DFT results

HSE06 on r2SCAN geometries run on amorphous InGaZnO4 of low density (5.53 g/cm³), O atom (bonded to 3 In and 1 Zn; 3.27 Å from the defect) at an O vacancy holding two H (charge +2; as one H on metal and a hydroxyl; the missing O was bonded to 1 In, 1 Ga and 1 Zn; nearest metals Zn at 1.9 Å, In at 2.1 Å, Ga at 2.7 Å, Zn at 3.4 Å and Zn at 3.4 Å) (remark: such values missed their lab check; a learned potential made the glass) finished: oxygen-17 quadrupolar coupling C_Q = 1.34 MHz
r2SCAN with semicore states run on amorphous multicomponent oxide with In, Ga and Zn cations in a mole ratio of 3:2:1, O atom (bonded to 2 In and 1 Ga at 1.96 to 2.09 Å), non-defective cell, melt-quench realization 1 (remark: such values missed their lab check; a learned potential made the glass) finished: oxygen-17 quadrupolar coupling C_Q = 4.85 MHz